DFT results

At the r²SCAN shifted to the HSE06 gap level, CaAlAtO6 [P-31c] shows an E<sub>onset</sub> (direct absorption, α = 1/μm) of 3.34 eV, a theoretical absorption threshold measured from the band-gap energy of 0.32 eV, an E<sub>onset</sub> (direct absorption, α = 10/μm) of 3.57 eV, a coefficient of direct absorption for 589 nm light of 0.00 per μm and a limiting efficiency of a 0.5-micrometre-thick solar cell based on the direct absorption spectrum of 1.9 %.

According to r²SCAN shifted to the HSE06 gap, CuNa<sub>2</sub>PS<sub>4</sub> [I-4] has an E<sub>onset</sub> (direct absorption, α = 1/μm) of 3.46 eV, a theoretical absorption threshold measured from the band-gap energy of 0.08 eV, an E<sub>onset</sub> (direct absorption, α = 10/μm) of 3.60 eV, a coefficient of direct absorption for 589 nm light of 0.00 per μm and a limiting efficiency of a 0.5-micrometre-thick solar cell based on the direct absorption spectrum of 1.4 %.